[SevenNet-0 (machine-learned potential)] Heusler Co2MnGa [Fm-3m], (110) surface, 4.0 Å film: surface energy = 1.87 J/m²
[PBEsol] GeSi [Cm], neutral point defect Va(Si) (next to 1 Ge and 3 Si), 36-atom cell, Ge-rich: formation energy = 2.65 eV
[HSE06@PBE] Al₃AsP₂(100) [Pmn2₁], 7.9 Å film: calculated band gap = 2.09 eV
[PBE] GeN₄O₂Si₂Ti [P1]: bulk modulus = 102 GPa
[PBE] C₃GeSn₄(112̄0) [R3m], 9.4 Å film (remark: doubtful): density of states within about 0.2 eV of the Fermi level = 0.176 states/eV per atom
[PBEsol] CoCuSi₄(112̄0) [R3̄m], 3.8 Å film: work function = 4.60 eV
[CHGNet 0.3.0 (machine-learned potential)] In2O3 [C2/m], (100) surface, 17.4 Å film: surface energy = 0.56 J/m²
[PBEsol+D3] BiMg₂(010) [Amm2], 3.5 Å film: density of states within about 0.2 eV of the Fermi level = 0.290 states/eV per atom